vacuum-separated Hf₀.₅Zr₀.₅O₂ (001) slab containing 6 cation planes and constructed from the non-centrosymmetric orthorhombic structure (space group Pca2_1), polar along c, alternating Hf/Zr cation planes, 26 Å² surface cell with 3 H₂O added per face, faces named after the polarization direction as cut
functional: r²SCAN on r²SCAN+rVV10 geometries
remark: not checked against measurements; the film left that phase as it relaxed, and what it became depends on the search; some molecules are loosely bound and turn easily; sensitive to the arrangement of H
vacuum level at the polarization's positive face minus that at its negative face: 0.30 eV

vacuum-separated ZrO₂ (001) slab containing 6 cation planes and constructed from the non-centrosymmetric orthorhombic structure (space group Pca2_1), spontaneous polarization along c, positive termination takes up 1 OH⁻ and negative termination 1 H⁺, both per 27 Å²
functional: HSE06 on r²SCAN+rVV10 geometries
remark: not checked against measurements; sensitive to the arrangement of H
vacuum level at the polarization's positive face minus that at its negative face: 0.02 eV

vacuum-separated HfO₂ (001) slab containing 8 cation planes and constructed from the non-centrosymmetric orthorhombic structure (space group Pca2_1), polar c axis, 2 H₂O adsorbed on each surface per 26 Å² cell, surfaces labeled by the as-cut polarization
functional: HSE06 on r²SCAN+rVV10 geometries
remark: not checked against measurements; the film left that phase as it relaxed, and what it became depends on the search; sensitive to the arrangement of H
vacuum level at the polarization's positive face minus that at its negative face: -0.46 eV